{"compound": "orthorhombic LaRh₂Zn₅", "space_group": "Immm", "method": "DFT-PBEsol", "volume per atom [Å³ per atom]": 16.9}
{"compound": "triclinic InPS₃Se", "space_group": "P1", "system": "chlorine on the sulfur site (site 2 of 3), 1 out of 18", "method": "DFT-HSE06", "remark": "doubtful: a label or description may not fit the structure that was computed", "mean separation between the doped site and its nearest neighbour (NN) [Å]": 2.381}
{"compound": "monoclinic Zn₂SiF₈", "space_group": "C2/m", "method": "PET-MAD-S 1.6+D3(BJ) (machine-learned potential)", "volume per atom [Å³ per atom]": 10.6}
{"compound": "rhombohedral Sc₃WHf₃N₈", "space_group": "R-3m", "method": "MACE-MPA-0 (machine-learned potential)", "heat of formation [eV per atom]": -1.64}